[optB88-vdW//rev-vdW-DF2] AlH2(EtCp) adsorbed on Al-terminated RuAl(100) (remark: the same calculation in rev-vdW-DF2 missed its lab check): adsorption energy E_ads (negative = bound) = -2.67 eV, E_f [reference phases: Al(s), CH4(g), H2(g)] = 4.87 eV
[HSE06-D3//r2SCAN+rVV10] EtI adsorbed on α-cristobalite SiO2(101) with 4.9 single silanols per nm², coverage 0.61 × 10¹⁴ cm⁻², molecular state (remark: the same calculation in r2SCAN+rVV10 missed its lab check): adsorption energy (negative if bound) = -0.59 eV